r²SCAN predicts that a (10-11) slab of Nb₆Mn₆ZnGaSi₄ in #143 has a surface energy γ of 2.2 J/m2.
r²SCAN predicts that TiMoSi₂ in #129 has a magnetic moment of 0.0 μB per atom.
r²SCAN gives AgNbF₆ in #225 a bulk modulus K of 31 GPa.
r2SCAN+rVV10 gives Sc₂Ge₂TeF₁₃ in #14 a bulk modulus K of 60 GPa.